DFT results

| Crystal | Space group | Method | Remark | Result |
|---|---|---|---|---|
| Cs2NaWF6 | No. 225 | r2SCAN | - | cell volume per atom 17.1 Å^3/atom |
| Zr8MgAl | No. 83 | HSE06 | without LO-TO splitting | ω_max(Γ) 266 1/cm |